We ran r2SCAN on monoclinic Ag₂CuIn₄(001) surface (space group C2/m) (5.4 Å thick film) and found that its D(E) averaged from about 0.2 eV below to about 0.2 eV above EF is 0.519 states/eV per atom.
We ran r2SCAN on orthorhombic MnNi₅(010) surface (space group Cmmm) (5.2 Å thick film) and found that its D(E) averaged from about 0.2 eV below to about 0.2 eV above EF is 0.967 states/eV per atom, its spin polarization near the Fermi level is -71.19 % and its maximum local spin moment is 3.605 Bohr magnetons.
When rhombohedral MgHfAs₂ (space group R-3m) is calculated with LDA, the D(E) averaged from about 0.2 eV below to about 0.2 eV above EF is 0.200 states/eV per atom and the Fermi velocity averaged over the Fermi surface is 5.959 10⁵ m/s.
We ran r2SCAN on a (001)-oriented slab of Fe₂PdNi₆ (thickness ≈ 7 Å, indices referred to the ordered cell, Pt substituted for the outermost Ni) and found that its D(E) averaged from about 0.2 eV below to about 0.2 eV above EF is 0.956 states/eV per atom, its spin polarization near the Fermi level is -64.85 % and its maximum local spin moment is 3.208 Bohr magnetons.
We ran LDA on tetragonal CaZrIr₂(110) surface (space group P4/mmm) (9.1 Å thick film) (remark: doubtful) and found that its D(E) averaged from about 0.2 eV below to about 0.2 eV above EF is 0.833 states/eV per atom.
When the (100) surface of Zr3Cr2N5 (space group C2/m) (13.1 Å film) is calculated with r2SCAN, the D(E) averaged from about 0.2 eV below to about 0.2 eV above EF is 0.189 states/eV per atom, the spin polarization near the Fermi level is -53.67 % and the maximum local spin moment is 3.077 Bohr magnetons.
When the (110) surface of Ni3Sn2Sb (space group Cmcm) (5.9 Å film) is calculated with HSE06, the D(E) averaged from about 0.2 eV below to about 0.2 eV above EF is 0.392 states/eV per atom.
When the (110) surface of V4W3Cr (space group P4/mmm) (6.4 Å film) is calculated with PBEsol, the D(E) averaged from about 0.2 eV below to about 0.2 eV above EF is 1.125 states/eV per atom.
When IrPdSi2 (space group P21/m) is calculated with HSE06, the D(E) averaged from about 0.2 eV below to about 0.2 eV above EF is 0.141 states/eV per atom.
We ran HSEsol on monoclinic V₃Rh₇(100) surface (space group C2/m) (13.3 Å thick film) and found that its D(E) averaged from about 0.2 eV below to about 0.2 eV above EF is 0.558 states/eV per atom.
We ran r2SCAN on tetragonal tantalum diboride(110) surface (space group I4₁/amd) (11.2 Å thick film) and found that its D(E) averaged from about 0.2 eV below to about 0.2 eV above EF is 0.246 states/eV per atom.
When the (001) surface of IrRh2 (space group I41/amd) (22.8 Å film) is calculated with PBEsol, the D(E) averaged from about 0.2 eV below to about 0.2 eV above EF is 1.290 states/eV per atom.
When Ni4CuAl5 (space group P4/mmm) is calculated with HSE06, the D(E) averaged from about 0.2 eV below to about 0.2 eV above EF is 0.272 states/eV per atom.
When orthorhombic iridium monoboride(100) surface (space group Cmcm) (8.1 Å thick film) is calculated with r2SCAN, the D(E) averaged from about 0.2 eV below to about 0.2 eV above EF is 0.285 states/eV per atom.
We ran SCAN+rVV10 on tetragonal W₂Co(101) surface (space group I4/mcm) (9.2 Å thick film) and found that its D(E) averaged from about 0.2 eV below to about 0.2 eV above EF is 0.927 states/eV per atom.
We ran TM on Cr4Ga (space group I4/m) and found that its D(E) averaged from about 0.2 eV below to about 0.2 eV above EF is 0.703 states/eV per atom.
When cubic SnPo (space group F-43m) is calculated with rVV10, the D(E) averaged from about 0.2 eV below to about 0.2 eV above EF is 0.366 states/eV per atom and the Fermi velocity averaged over the Fermi surface is 4.428 10⁵ m/s.
We ran PBEsol on the (100) surface of Sn2HgBi2 (space group P-1) (13.2 Å film) and found that its D(E) averaged from about 0.2 eV below to about 0.2 eV above EF is 0.487 states/eV per atom.
When hexagonal Ti₂In(11-20) surface (space group P6₃/mmc) (4.7 Å thick film) is calculated with r2SCAN, the D(E) averaged from about 0.2 eV below to about 0.2 eV above EF is 1.956 states/eV per atom.
When a (010)-oriented slab of SrAu₂AgGe (~9 Å slab cut parallel to {100} of the tetragonal parent structure, with Pb occupying the outermost Ge sites) is calculated with HSE06, the D(E) averaged from about 0.2 eV below to about 0.2 eV above EF is 0.418 states/eV per atom.
When rhombohedral Ti₂InN(11-20) surface (space group R-3m) (6.1 Å thick film) is calculated with HSE06, the D(E) averaged from about 0.2 eV below to about 0.2 eV above EF is 0.427 states/eV per atom.
When orthorhombic NbW₂Mo₃ (space group Cmmm) is calculated with HSE06, the D(E) averaged from about 0.2 eV below to about 0.2 eV above EF is 0.370 states/eV per atom.
When orthorhombic copper germanium telluride(010) surface (space group Imm2) (18.8 Å thick film) is calculated with HSE12s, the D(E) averaged from about 0.2 eV below to about 0.2 eV above EF is 0.064 states/eV per atom.
We ran PBEsol on SrZnGa (space group Imm2) and found that its D(E) averaged from about 0.2 eV below to about 0.2 eV above EF is 0.470 states/eV per atom, its Voigt–Reuss–Hill shear modulus is 30.64 GPa, its Hill-averaged Young's modulus is 75.08 GPa, its Poisson's ratio (Hill) is 0.225, its aggregate compressional wave velocity VP is 3.989 km/s and its S-wave velocity of the polycrystalline material is 2.375 km/s.